Within DFT-r2SCAN, Y5Mn2Bi (I4/mcm) is found to have an orbital-resolved DOS at EF for Y 4d (eV⁻¹ per Y atom) of 0.88, an orbital-resolved DOS at EF for Mn 3d (eV⁻¹ per Mn atom) of 0.38, an orbital-resolved DOS at EF for Bi 6s (eV⁻¹ per Bi atom) of 0.009 and an orbital-resolved DOS at EF for Bi 6p (eV⁻¹ per Bi atom) of 0.15.

B2 CuBe was studied in DFT-r2SCAN, where its orbital-resolved DOS at EF for Cu 3d (eV⁻¹ per Cu atom) equals 0.11.

Within DFT-r2SCAN, MgPd2Pt5 (I4/mmm) is found to have an orbital-resolved DOS at EF for Pd 4d (eV⁻¹ per Pd atom) of 0.94 and an orbital-resolved DOS at EF for Pt 5d (eV⁻¹ per Pt atom) of 0.86.

Within DFT-r2SCAN, LaMg2Si2 (I4/mmm) is found to have an orbital-resolved DOS at EF for La 5d (eV⁻¹ per La atom) of 0.87, an orbital-resolved DOS at EF for La 4f (eV⁻¹ per La atom) of 0.11 and an orbital-resolved DOS at EF for Si 3p (eV⁻¹ per Si atom) of 0.32.

Ac2MgIrO6 (P21/c) was studied in DFT-r2SCAN, where its orbital-resolved DOS at EF for Ac 6d (eV⁻¹ per Ac atom) equals 0.020, its orbital-resolved DOS at EF for Ac 5f (eV⁻¹ per Ac atom) equals 0.008, its orbital-resolved DOS at EF for Ir 5d (eV⁻¹ per Ir atom) equals 0.72 and its orbital-resolved DOS at EF for O 2p (eV⁻¹ per O atom) equals 0.074.

As (P-3m1) was studied in r²SCAN+rVV10, where its orbital-resolved DOS at EF for As 4s (eV⁻¹ per As atom) equals 0.014 and its orbital-resolved DOS at EF for As 4p (eV⁻¹ per As atom) equals 0.088.

Within DFT-r2SCAN, Cu3Pd4O12 (Im-3) is found to have an orbital-resolved DOS at EF for Cu 3d (eV⁻¹ per Cu atom) of 0.40, an orbital-resolved DOS at EF for Pd 4d (eV⁻¹ per Pd atom) of 0.55 and an orbital-resolved DOS at EF for O 2p (eV⁻¹ per O atom) of 0.26.

ScZr2Ir3 (P4/mmm) was studied in DFT-r2SCAN, where its orbital-resolved DOS at EF for Sc 3d (eV⁻¹ per Sc atom) equals 0.38, its orbital-resolved DOS at EF for Zr 4d (eV⁻¹ per Zr atom) equals 0.60 and its orbital-resolved DOS at EF for Ir 5d (eV⁻¹ per Ir atom) equals 0.47.